Calculated properties

According to ωB97M-V/SMD//B3LYP-D4, the aqueous oxidation of the Ge-H bond of Ge(GeH3)2F-H (a cluster model of germanium) by peracetic acid (3 further explicit waters, etchant at 1 mol/L, multistep oxidation) (remark: this method missed its lab check; no saddle was found, so a constrained structure stands in for it) has a free energy of the Ge–O bond-forming transition state TS1 relative to the isolated reactants at 25 °C of 29.0 kJ mol⁻¹.
At the LC-ωPBE-D3(BJ)/SMD//B3LYP-D4 level, the reaction of H2O2 with GeF3–OGe(OH)3 (model compound for GeO2) in water that cleaves the Ge–O linkage but not the reagent's O–O bond (plus 3 explicit H2O, etchant conc. 1 M, proceeding associatively) (remark: this method missed its lab check; no saddle was found, so a constrained structure stands in for it; in ωB97M-V/SMD it lies below a neighboring minimum, so is no barrier from that side) shows a free energy of the Ge–O bond-forming transition state TS1 relative to the isolated reactants at 25 °C of 29.0 kJ mol⁻¹.